Calculated properties

PBEsol predicts that Cu<sub>2</sub>GaAlTe<sub>4</sub> (I-42m) (remark: without LO-TO splitting) has a highest optical phonon frequency at Γ of 319 1/cm.
optB86b-vdW gives YScNb2Ge2 (P4mm) a calculated energy gap of 0.00 eV.
HSE06+D3(BJ) predicts that MoTaS<sub>2</sub>Se<sub>2</sub> (P-6m2) has an E<sub>f</sub> of -1.02 eV/atom.
MACE-MPA-0 (machine-learned potential) gives TaMoZnPt (Pmmm) (remark: without LO-TO splitting) a highest optical phonon frequency at Γ of 209 1/cm.
HSE06 gives Sc<sub>3</sub>GaSe<sub>4</sub>Te<sub>2</sub> (C2) an average electron effective mass of 0.25 mₑ.
PET-OMat-S+D3(BJ) (machine-learned potential) predicts that Ba2AlNbO6 (Fm-3m) (-1.2% uniaxial strain along [111]) has a cell volume per atom of 12.8 Å³/atom.
PBEsol gives WTa<sub>2</sub>Mo<sub>6</sub> (P-31m) a softest optical mode frequency at q = 0 (negative if unstable) of 118.7 1/cm, a phonon contribution to the basal-plane electrical resistivity at room temperature of 5.434 μΩ-cm, a phonon-limited electrical resistivity ρ<sub>c</sub> at room temperature of 4.873 μΩ-cm, a λ<sub>ep</sub> of 0.266 and a conduction-electron mean free path at room temperature of 16.74 nm.
WC predicts that TiWAlC (P-3m1) has a density of states N(E) averaged over approximately E<sub>F</sub> ± 0.2 eV of 0.343 states/eV per atom.
PBEsol predicts that Cs<sub>5</sub>CuO<sub>2</sub>Te (P4/mmm) has a softest optical mode frequency at q = 0 (negative if unstable) of 32.43 1/cm.
PBEsol gives Sr<sub>4</sub>GeSe<sub>5</sub> (I4) (lattice fixed to that of Ca<sub>4</sub>GeSe<sub>5</sub>) a softest optical mode frequency at q = 0 (negative if unstable) of 59.89 1/cm.
PET-OMAD-S (machine-learned potential) gives zircon ScVO<sub>4</sub> an elastic modulus C<sub>44</sub> of 23.81 GPa, a max. Γ phonon freq. (computed cell) of 912.4 1/cm, a ν<sub>VRH</sub> of 0.369, a longitudinal sound speed in the polycrystalline material of 7.433 km s⁻¹, a transverse wave speed c<sub>T</sub> in a polycrystalline solid of 3.383 km s⁻¹ and a Debye temperature (elastic) of 501.4 K.
HSE06 gives Y<sub>5</sub>Co<sub>4</sub>Cu (P4/mmm) a net magnetization of 0.25 μB/atom.
r2SCAN-L predicts that Mo2Co3Ag (P-6m2) (on the lattice of Mo2Co3Ni) has a net magnetization of 0.43 μB/atom.
BEEF-vdW predicts that CaZnGa<sub>3</sub> (I-4m2) has a density of states N(E) averaged over approximately E<sub>F</sub> ± 0.2 eV of 0.232 states/eV per atom.
rev-vdW-DF2 predicts that W<sub>2</sub>NbC<sub>2</sub>Si (Cm) (remark: doubtful: the cell isn't fully relaxed) has a cell volume per atom of 12.5 Å³/atom.
r2SCAN predicts that ScZrNi<sub>2</sub> (P4/mmm) has an E<sub>f</sub> of -0.40 eV/atom.